Simulation summary

tetragonal Lu4Si3GeS4 (I-42m, No. 121) / PBEsol / isotropic aggregate V_P: 4.958 km/s / polycrystalline shear wave velocity: 2.926 km/s / θ_D from elastic constants: 365.4 K
trigonal TaReS3Te (P3m1, No. 156) / r²SCAN+D3(BJ) (remark: doubtful) / lowest zone-centre optic mode frequency (negative when imaginary): 22.64 cm⁻¹